rhombohedral ordered Ti₀.₅Hf₀.₅N (R3̄m, #166) (at 2 GPa) was studied in LAK, where its computed electronic band gap equals 0.0 eV.
Within HSE06, monoclinic Pt₂Fe₅Pd₃ (P2/m, #10) is found to have a computed electronic band gap of 0.0 eV.
monoclinic VFe₂Pt₂ (C2/m, #12) (+1% uniaxial strain along [010]) was studied in r2SCAN (remark: doubtful), where its computed electronic band gap equals 0.0 eV.
Within DD-RSH-CAM, AuScSe2 (P3m1) is found to have a computed electronic band gap of 1.7 eV.
monoclinic MgBePbSiAs₄ (C2, #5) was studied in SOGGA11-X, where its computed electronic band gap equals 2.3 eV.
orthorhombic Ru₄Ni₅Pt (Amm2, #38) (on the lattice of Co4Ni5Pt) was studied in HSE06, where its computed electronic band gap equals 0.0 eV.
Within HSE12s, BaMgAg2Au3 (C2) is found to have a computed electronic band gap of 0.0 eV.
Within HSE06, monoclinic Ga₄TaNb₃O₁₆ (C2, #5) (-3.6% uniaxial strain along [001]) is found to have a computed electronic band gap of 4.9 eV.
Within HSE06, LaYCN2O2 (P3m1) is found to have a computed electronic band gap of 5.2 eV.
orthorhombic ordered Hg₀.₂₅Zn₀.₇₅S (Amm2, #38) (Imm2 order) was studied in revM11, where its computed electronic band gap equals 6.8 eV.
orthorhombic NbCo₅PtAl (Amm2, #38) was studied in PBEsol+DMFT, where its computed electronic band gap equals 0.0 eV.
rhombohedral LiGaMn₂O₆ (R3, #146) (spins ferromagnetic) was studied in r2SCAN0, where its computed electronic band gap equals 3.0 eV.
Within HSE06+D3, Mg2CdSn3O6 (Cm) (+4.5% shear strain between [100] and [010]) is found to have a computed electronic band gap of 2.5 eV.
trigonal AgAuNiBi (P3m1, #156) was studied in HSE06, where its computed electronic band gap equals 0.0 eV.
Within evGW0@r2SCAN, monoclinic BaLaNiSbO₆ (Cm, #8) (at 4 GPa) is found to have a computed electronic band gap of 4.6 eV.
Within GLLB-SC, monoclinic BeCdHgSe₃ (Cm, #8) is found to have a computed electronic band gap of 1.4 eV.
Within HSE12s, monoclinic Mo₅Ir₃Ni₂ (Cm, #8) (at 10 GPa) is found to have a computed electronic band gap of 0.0 eV.
TiVNiSi3 (Amm2) (on the lattice of TiNbNiSi3) was studied in BEEF-vdW, where its computed electronic band gap equals 0.0 eV.
monoclinic Ti₄Mo₃ (Cm, #8) (-2% biaxial strain in the (010) plane) was studied in HSE12, where its computed electronic band gap equals 0.0 eV.
Within HSE06, CdSnBr6 (R-3) (on the lattice of CdOsBr6) is found to have a computed electronic band gap of 2.1 eV.
Measurements on unstrained NbRu3 (phase not stated) find a band gap of 0 eV (a metal, no gap). Within r2SCAN, NbRu3 (I4/mmm) (-1.2% uniaxial strain along [001]) is found to have a computed electronic band gap of 0.0 eV.
Within r2SCAN, monoclinic Ba₂LaIrO₆ (C2/m, #12) is found to have a computed electronic band gap of 0.0 eV.
trigonal Li₂SnF₆ (lithium hexafluorostannate) (P3̄1m, #162) (on the lattice of Li2PbF6) was studied in HSE06, where its computed electronic band gap equals 7.5 eV.
Within HISS, SnAl2C (R-3m) is found to have a computed electronic band gap of 0.0 eV.